C (Fd-3m), substitutional palladium atom (Pd_C), defect charge -1, spin moment 3 μ_B, concentration 1·10²⁰ cm⁻³, neglecting scattering by free electrons and holes; r2SCAN + T-matrix and Boltzmann transport (remark: this method missed its lab check on dopants that give free carriers; leaves out scattering by the defect's spin or reorientation); lattice thermal conductivity at 200 K: 677 W/(m K); lattice thermal conductivity at 400 K: 464 W/(m K); lattice thermal conductivity at 600 K: 412 W/(m K)